Computed values

* NiAl (CsCl prototype), Σ5 (210)[001] symmetric tilt GB, Ni on Al site, one antisite atom per 0.73 nm², at an Al site 3.5 Å from the boundary plane: r²SCAN (remark: not checked against measurements) energy change on moving the solute from a substitutional site in bulk NiAl to the segregation site -0.03 eV